First-principles data

r²SCAN+rVV10 predicts that Bi2RhLa (C2/c) has an electric field gradient (EFG) V_zz at bismuth nuclei of 49.1 ×10²¹ V/m², an electric field gradient asymmetry η at the bismuth nucleus of 0.86, a modulus of the bismuth nuclear quadrupole coupling e²Qq/h of 501 MHz and a highest nuclear quadrupole resonance frequency of bismuth of 78.3 MHz.
r²SCAN+rVV10 gives AgTl3Te2 (P2_1/c) an electric field gradient (EFG) V_zz at silver nuclei of 3.93 ×10²¹ V/m² and an electric field gradient asymmetry η at the silver nucleus of 0.24.
r²SCAN predicts that niobium digermanide (I4/mmm) has an electric field gradient (EFG) V_zz at niobium nuclei of 2.37 ×10²¹ V/m², an electric field gradient asymmetry η at the niobium nucleus of 0.00, a modulus of the niobium nuclear quadrupole coupling e²Qq/h of 18.3 MHz, a highest nuclear quadrupole resonance frequency of niobium of 3.05 MHz, an electric field gradient (EFG) V_zz at germanium nuclei of 0.52 ×10²¹ V/m² and an electric field gradient asymmetry η at the germanium nucleus of 0.00.
r²SCAN+rVV10 predicts that CdYKBr6 (P-31c) has an electric field gradient (EFG) V_zz at potassium nuclei of -0.183 ×10²¹ V/m², an electric field gradient asymmetry η at the potassium nucleus of 0.00, a modulus of the potassium nuclear quadrupole coupling e²Qq/h of 0.266 MHz, a highest nuclear quadrupole resonance frequency of potassium of 0.133 MHz, an electric field gradient (EFG) V_zz at yttrium nuclei of -0.045 ×10²¹ V/m² and an electric field gradient asymmetry η at the yttrium nucleus of 0.00.